Simulation summary

Cd3Zn2S4Se (R3m) by Stillinger-Weber (force field) => shear modulus (Hill average) 36.52 GPa, Young's modulus (Hill average) 94.05 GPa, elastic constant C11 128.4 GPa, elastic constant C12 47.44 GPa, elastic constant C13 45.83 GPa, elastic constant C33 129.7 GPa
TaRh2Ni (P4/mmm) by PET-OMat-S (machine-learned potential) => shear modulus (Hill average) 118.5 GPa, Young's modulus (Hill average) 305.6 GPa, elastic constant C11 347.6 GPa, elastic constant C12 168.0 GPa, elastic constant C13 200.6 GPa, elastic constant C33 353.6 GPa
RbCsK3F5 (Cm) by HSE06 hybrid DFT => shear modulus (Hill average) 14.43 GPa, Young's modulus (Hill average) 36.73 GPa, highest zone-centre vibration of the computed cell 246.3 cm⁻¹, energy of mixing from RbK4F5 and RbCs4F5 in the C2/m structure 13.96 meV/atom, Poisson's ratio (Hill average) 0.273, longitudinal speed of sound in a polycrystal 3.750 km/s
In2Ga2PSb3 (P3m1) by GGA-PBEsol => shear modulus (Hill average) 25.51 GPa, Young's modulus (Hill average) 65.57 GPa, elastic constant C11 86.47 GPa, elastic constant C12 37.14 GPa, elastic constant C13 25.77 GPa, elastic constant C33 108.0 GPa
Te4As3PSe2 (Cm) by rVV10 => shear modulus (Hill average) 20.44 GPa, Young's modulus (Hill average) 50.30 GPa, highest zone-centre vibration of the computed cell 247.3 cm⁻¹, Poisson's ratio (Hill average) 0.231
NbVAl (Imma) by PET-OMat-S (machine-learned potential) => shear modulus (Hill average) 76.99 GPa, Young's modulus (Hill average) 197.9 GPa, Poisson's ratio (Hill average) 0.285, longitudinal speed of sound in a polycrystal 6.541 km/s, transverse speed of sound in a polycrystal 3.585 km/s, elastic Debye temperature 474.4 K
Hg4SSe2Te (P3m1) by GGA-PBEsol => shear modulus (Hill average) 13.46 GPa, Young's modulus (Hill average) 37.02 GPa, elastic constant C11 67.80 GPa, elastic constant C12 43.09 GPa, elastic constant C13 35.14 GPa, elastic constant C33 81.39 GPa
RbInBr3 (Imm2) by PET-OMat-S+D3(BJ) (machine-learned potential) => shear modulus (Hill average) 3.41 GPa, Young's modulus (Hill average) 9.00 GPa, highest zone-centre vibration of the computed cell 222.9 cm⁻¹, Poisson's ratio (Hill average) 0.319, longitudinal speed of sound in a polycrystal 1.873 km/s, transverse speed of sound in a polycrystal 0.966 km/s
Hf2SnN (R-3m) by PET-MAD-S 1.6 (machine-learned potential) => shear modulus (Hill average) 65.34 GPa, Young's modulus (Hill average) 168.6 GPa, elastic constant C11 225.9 GPa, elastic constant C12 80.28 GPa, elastic constant C13 89.87 GPa, elastic constant C33 233.0 GPa
Ga3BNP3 (Amm2) by r2SCAN meta-GGA => shear modulus (Hill average) 82.32 GPa, Young's modulus (Hill average) 200.9 GPa, Poisson's ratio (Hill average) 0.220, Vickers hardness (empirical estimate) 12.43 GPa, longitudinal speed of sound in a polycrystal 7.274 km/s, transverse speed of sound in a polycrystal 4.356 km/s
YCuSe2 (C2/m) by GGA-PBEsol => shear modulus (Hill average) 27.31 GPa, Young's modulus (Hill average) 70.73 GPa, Poisson's ratio (Hill average) 0.295, longitudinal speed of sound in a polycrystal 4.021 km/s, transverse speed of sound in a polycrystal 2.169 km/s
calcite LuBO3 (R-3c) by r2SCAN meta-GGA => shear modulus (Hill average) 70.52 GPa, Young's modulus (Hill average) 184.6 GPa, elastic constant C11 300.8 GPa, elastic constant C12 126.8 GPa, elastic constant C13 113.4 GPa, elastic constant C33 185.1 GPa
Y2ZnIn (Amm2) by PET-MAD-S 1.6 (machine-learned potential) => shear modulus (Hill average) 28.07 GPa, Young's modulus (Hill average) 72.61 GPa, Poisson's ratio (Hill average) 0.293, longitudinal speed of sound in a polycrystal 4.085 km/s, transverse speed of sound in a polycrystal 2.208 km/s, elastic Debye temperature 248.3 K
SbSAt (P2_1/m) by GGA-PBEsol => shear modulus (Hill average) 5.02 GPa, Young's modulus (Hill average) 13.37 GPa, Poisson's ratio (Hill average) 0.330, longitudinal speed of sound in a polycrystal 1.835 km/s, transverse speed of sound in a polycrystal 0.924 km/s
Zn2Hg3STe4 (Cm) by Stillinger-Weber (force field) => shear modulus (Hill average) 17.36 GPa, Young's modulus (Hill average) 46.75 GPa, highest zone-centre vibration of the computed cell 392.2 cm⁻¹, Poisson's ratio (Hill average) 0.346, longitudinal speed of sound in a polycrystal 3.212 km/s, transverse speed of sound in a polycrystal 1.557 km/s
Sr3BAsO3 (P6_3/mmc) by PET-OMAD-S+D3(BJ) (machine-learned potential) => shear modulus (Hill average) 42.07 GPa, Young's modulus (Hill average) 102.6 GPa, elastic constant C11 148.3 GPa, elastic constant C12 38.65 GPa, elastic constant C13 28.09 GPa, elastic constant C33 84.60 GPa